DFT results

Q: What does r2SCAN give for ZnScO<sub>2</sub> (zinc scandium oxide) (space group Immm, orthorhombic)?
A: The density is 3.47 g/cm3, the formation energy ΔE<sub>cp</sub> relative to the most competing phases is 241 meV per atom and the cohesive energy of the solid is 5.37 eV atom⁻¹.